1. Y2Cu2Sn in P4/mbm, tetragonal: r2SCAN meta-GGA mean Bader charge (Y) 1.59 e, mean Bader charge (Cu) -1.10 e, mean Bader charge (Sn) -0.99 e
2. CaNiBi2 in P4/nmm, tetragonal: r2SCAN+rVV10 mean Bader charge (Ca) 1.37 e, mean Bader charge (Ni) -0.35 e, mean Bader charge (Bi) -0.51 e